{"compound": "MgNiIn4", "space_group": "Cmcm", "method": "DFT-r2SCAN", "magnetic moment [μB per atom]": 0.00}
{"compound": "YAB (YAl3(BO3)4)", "space_group": "R32", "method": "DFT-r2SCAN", "magnetic moment [μB per atom]": 0.00}
{"compound": "cubic SrMn7O12", "method": "DFT-r2SCAN", "magnetic moment [μB per atom]": 1.35}
{"compound": "YIrO4", "space_group": "P2/c", "method": "DFT-r2SCAN", "magnetic moment [μB per atom]": 0.00}
{"compound": "Sc3CoRu2", "space_group": "Cmmm", "method": "DFT-r2SCAN", "magnetic moment [μB per atom]": 0.00}
{"compound": "Ti2AsS", "space_group": "P-6m2", "method": "DFT-r2SCAN", "magnetic moment [μB per atom]": 0.33}
{"compound": "Li2HgSiO4", "space_group": "Pmn21", "method": "DFT-r2SCAN", "magnetic moment [μB per atom]": 0.00}
{"compound": "Cu2ZnSiTe2Se2", "space_group": "Fmm2", "method": "r2SCAN+rVV10", "magnetic moment [μB per atom]": 0.00}
{"compound": "MgV4O10", "space_group": "P-1", "method": "DFT-r2SCAN", "remark": "the magnetic order is undecided", "magnetic moment [μB per atom]": 0.13}
{"compound": "Sc2ZrN2", "space_group": "Immm", "method": "r2SCAN+rVV10", "magnetic moment [μB per atom]": 0.00}
{"compound": "Cu2ZnSiSeS3", "space_group": "Pc", "method": "DFT-r2SCAN", "magnetic moment [μB per atom]": 0.00}
{"compound": "Fe4O5", "space_group": "Cmcm", "method": "DFT-r2SCAN", "remark": "the magnetic order is undecided", "magnetic moment [μB per atom]": 0.49}